| compound | symmetry | system | theory | E_vac − E_F [eV] | expt. |
|---|---|---|---|---|---|
| Hf3CAs | Cmcm | (011) surface | DFT (r2SCAN) | 3.6 | - |
| Mg2Ir6B | Fm-3m | (331) surface | DFT (r2SCAN) | 4.7 | - |
| B20 CoSi | P213 | (110) surface, no spin | DFT (r2SCAN) | 5.1 | CoSi (P213): work function 4.87 eV (polycrystal) |
| MgAg5 | Cmmm | (010) surface | DFT (r2SCAN) | 4.1 | - |
| beta-Nb2N | P-31m | (20-21) surface | DFT-PBEsol | 3.5 | - |
| (01-18)-oriented Zr3TiN4 surface | R-3m | - | DFT-PBEsol | 2.5 | - |
| (11-20)-oriented Sc2Al surface | P63/mmc | - | DFT (r2SCAN) | 3.7 | - |
| Ti4GaC2 | P63/mmc | (10-10) surface | r2SCAN+rVV10 | 3.7 | - |
| (10-10)-oriented HfTiAl surface | P63/mmc | - | DFT-PBEsol | 3.8 | - |
| (001)-oriented V3Te2 surface | I4/mmm | - | r2SCAN+rVV10 | 4.0 | - |
| (11-20)-oriented SrZn5 surface | P6/mmm | - | DFT (r2SCAN) | 3.7 | - |
| (010)-oriented CaAu surface | Cmcm | - | r2SCAN+rVV10 | 2.8 | - |
| (110)-oriented Zr4N surface | Cmce | - | DFT (r2SCAN) | 3.4 | - |
| (310)-oriented Sc4Co4Ge7 surface | I4/mmm | - | DFT (r2SCAN) | 3.7 | - |
| V2InC | P63/mmc | (0001) surface | DFT (r2SCAN) | 4.4 | - |
| (10-11)-oriented HfTa3C2 surface | P-3m1 | - | DFT (r2SCAN) | 3.8 | - |